Computed values

| formula | space group | case | functional | remark | result |
|---|---|---|---|---|---|
| NiTiSi<sub>4</sub> | P2/c | under an applied pressure of 10 GPa | SCAN | - | density of states within about 0.4 eV of the Fermi energy 0.315 states/eV per atom |
| Ga<sub>3</sub>In<sub>3</sub>N<sub>4</sub>Sb<sub>2</sub> | P3m1 | - | r2SCAN+rVV10 | - | density of states within about 0.4 eV of the Fermi energy 0.211 states/eV per atom |
| HfTaCN | Pmn21 | - | DFT-PBE | - | density of states within about 0.4 eV of the Fermi energy 0.567 states/eV per atom |
| Al<sub>8</sub>Mn<sub>4</sub>Lu | I4/mmm | +3.6% shear, axes [110] and [001] | SCAN | - | density of states within about 0.4 eV of the Fermi energy 0.556 states/eV per atom |
| NbTaO<sub>4</sub> | P2<sub>1</sub>/c | +3% uniaxial deformation along [100], cell otherwise fixed | DFT-PBEsol | - | density of states within about 0.4 eV of the Fermi energy 0.450 states/eV per atom; strain energy 11.28 meV/atom; stress along the uniaxial loading direction (positive for tension) 10.65 GPa |
| Heusler Ni<sub>2</sub>MnSb | - | - | PBE+D2 | - | density of states within about 0.4 eV of the Fermi energy 0.539 states/eV per atom; spin polarisation near the Fermi level -10.39 %; maximum spin magnetic moment on a single atom 3.371 Bohr magnetons |
| Sn<sub>3</sub>Ti<sub>5</sub> | P6<sub>3</sub>/mcm | - | DFT-PBEsol | - | density of states within about 0.4 eV of the Fermi energy 0.902 states/eV per atom |
| Sn<sub>3</sub>Ge<sub>2</sub>Pb<sub>9</sub> | R3m | - | DFT-PBE | - | density of states within about 0.4 eV of the Fermi energy 0.302 states/eV per atom |
| NiOs<sub>3</sub>Sb<sub>3</sub>As<sub>5</sub> | Pm | at the lattice parameters of Fe<sub>3</sub>NiSb<sub>3</sub>As<sub>5</sub> | DFT-PBEsol | doubtful: the average over energy may be far from the value at the Fermi level itself, and can even change the other way | density of states within about 0.4 eV of the Fermi energy 0.248 states/eV per atom |
| Mn<sub>3</sub>ZnMgLiO<sub>8</sub> | R3m | -2.25% biaxial strain parallel to (0001), zero out-of-plane strain | DFT-PBEsol | - | density of states within about 0.4 eV of the Fermi energy 0.203 states/eV per atom; spin polarisation near the Fermi level -92.76 %; maximum spin magnetic moment on a single atom 2.167 Bohr magnetons; strain energy 13.42 meV/atom; avg. in-plane stress (+ = tension) -9.597 GPa |
| Bi<sub>2</sub>Mn<sub>3</sub>Zr<sub>3</sub> | R32 | antiferromagnetic order between adjacent (0001) planes | DFT-PBE | - | density of states within about 0.4 eV of the Fermi energy 1.014 states/eV per atom; maximum spin magnetic moment on a single atom 2.850 Bohr magnetons; E − E<sub>FM</sub> (FM-initialized reference) 10.11 meV per Mn atom |
| Nb<sub>5</sub>Ta<sub>3</sub>N<sub>8</sub> | P3m1 | -1.5% (0001) biaxial strain | DFT (r2SCAN) | - | density of states within about 0.4 eV of the Fermi energy 0.071 states/eV per atom; strain energy 12.82 meV/atom; avg. in-plane stress (+ = tension) -12.63 GPa |
| Ta<sub>2</sub>AsP | Pmm2 | - | DFT (r2SCAN) | - | density of states within about 0.4 eV of the Fermi energy 0.171 states/eV per atom |
| CoGe<sub>2</sub> | Cmce | - | DFT-PBEsol | - | density of states within about 0.4 eV of the Fermi energy 0.406 states/eV per atom |
| Sn<sub>3</sub>C<sub>2</sub>Ge | Cmc2<sub>1</sub> | - | DFT-PBE | - | density of states within about 0.4 eV of the Fermi energy 0.284 states/eV per atom |
| WS2 | P21/c | -1% uniaxial strain along [001] | DFT-PBEsol | - | density of states within about 0.4 eV of the Fermi energy 0.251 states/eV per atom; strain energy 0.925 meV/atom; stress along the uniaxial loading direction (positive for tension) -1.766 GPa |
| TaWO<sub>4</sub> | P-42<sub>1</sub>m | at the lattice parameters of WIrO<sub>4</sub> | DFT-PBEsol | - | density of states within about 0.4 eV of the Fermi energy 0.365 states/eV per atom |
| In | R-3m | - | PBE+D3(BJ) | - | density of states within about 0.4 eV of the Fermi energy 0.420 states/eV per atom |
| Zn<sub>3</sub>Ca<sub>2</sub>Ba<sub>2</sub>HgO<sub>8</sub> | P4/mmm | under uniaxial strain of +0.8% in the [100] direction | DFT-PBE | - | density of states within about 0.4 eV of the Fermi energy 0.126 states/eV per atom |
| Sn<sub>2</sub>Ge<sub>3</sub>Si<sub>3</sub> | Cm | under uniaxial strain of +1.2% in the [100] direction | DFT (LDA) | - | density of states within about 0.4 eV of the Fermi energy 0.060 states/eV per atom |
| CaBaSi<sub>4</sub> | C222<sub>1</sub> | +1.5% (010) biaxial strain | vdW-DF2 | - | density of states within about 0.4 eV of the Fermi energy 0.206 states/eV per atom |
| Ti5B2Si | I4/mcm | - | DFT (r2SCAN) | - | density of states within about 0.4 eV of the Fermi energy 1.199 states/eV per atom |
| V<sub>2</sub>MnCuTe<sub>7</sub> | C2 | - | DFT-PBE | - | density of states within about 0.4 eV of the Fermi energy 0.629 states/eV per atom; spin polarisation near the Fermi level 5.79 %; maximum spin magnetic moment on a single atom 3.364 Bohr magnetons |
| AgCuCo<sub>2</sub>Nb<sub>2</sub> | Pmma | +1.5% shear, axes [100] and [010] | r2SCAN+rVV10 | - | density of states within about 0.4 eV of the Fermi energy 0.954 states/eV per atom; spin polarisation near the Fermi level -0.52 %; maximum spin magnetic moment on a single atom 1.666 Bohr magnetons |